Calculated properties

1. substitutional N at the O site in low-density amorphous InGaZnO4 (ρ = 5.53 g/cm³), Fermi level at E_c, μ referenced to ½E[N2] and ½E[O2]: HISS (remark: a learned potential made the glass; not checked against measurements, and a related check on crystals missed) formation energy spread (1σ) over sites at charge +1 0.61 eV, formation energy spread (1σ) over sites at charge -1 0.21 eV